Calculated properties

When an F atom (bonded to Al of the surface; accepting an H bond from O; one of 2 alike) of reacted ClF3 (split into ClFO (with O from the slab, with no bond to the surface) and 2 × F (on Al)) on a-Al<sub>2</sub>O<sub>3</sub> functionalized with OH at 7.2 groups/nm² (coverage 0.90 × 10¹⁴ cm⁻²) is calculated with r²SCAN ΔSCF on r²SCAN+rVV10 geometries (remark: its lab check passed, but had no case like this; one small patch, and a learned potential made the glass; the surface is metastable, as it has a lower form; other products may be lower), the core-level F 1s binding energy (from the vacuum level of the adsorbate-free surface, calibrated to one measured line) is 688.96 eV.
When an F atom (in F5W; bonded to W, and to 2 Hf of the surface) of reacted WF6 (split into F5OW (with O from the slab, on Hf) and F (on Hf)) on bare monoclinic-phase HfO<sub>2</sub> (001) substrate (coverage 0.95 × 10¹⁴ cm⁻²) is calculated with PBEsol ΔSCF on r²SCAN+rVV10 geometries (remark: its lab check passed, but had no case like this; the surface is metastable, as it has a lower form; other products may be lower), the core-level F 1s binding energy (from the vacuum level of the adsorbate-free surface, calibrated to one measured line) is 692.38 eV.
When an F atom (bonded to Si of the surface) of reacted BF3 (split into BF2 (on Si) and F (on Si)) on bare (100)-oriented silicon surface with asymmetric dimers in a primitive (2×2) pattern (coverage 0.85 × 10¹⁴ cm⁻²) is calculated with HSE06 ΔSCF on r²SCAN+rVV10 geometries (remark: its lab check passed, but had no case like this; other products may be lower), the core-level F 1s binding energy (from the vacuum level of the adsorbate-free surface, calibrated to one measured line) is 690.51 eV.